First-principles data

- HfTiMnCo [P4mm]: HSE03 min. optical phonon freq. at Γ (imag. as negative) 121.7 cm^-1
- Pb2SSe3Sn2 [Pmm2], +0.75% uniaxial deformation along [010]: PBEsol min. optical phonon freq. at Γ (imag. as negative) -94.48 cm^-1
- NiTa [P21/m]: PBEsol min. optical phonon freq. at Γ (imag. as negative) 79.56 cm^-1, λep 0.650, conduction-electron mean free path at 300 K 2.895 nm
- F6LiTiTl [P312]: PBEsol min. optical phonon freq. at Γ (imag. as negative) 49.98 cm^-1